DFT results

Pd3 Pt5 Si8 (space group Pm), under uniaxial strain of +2% in the [001] direction; PBEsol; longest Pt–neighbour distance in the first coordination sphere: 2.942 Å; mean transverse normal strain: -0.699 %
ZrSnS4 (space group P2/m); PBE+D3(BJ) (remark: doubtful); polycrystalline shear modulus in the Voigt-Reuss-Hill approximation: 21.53 GPa; modulus of elasticity (Hill average): 53.93 GPa; Poisson's ratio (Voigt–Reuss–Hill average): 0.253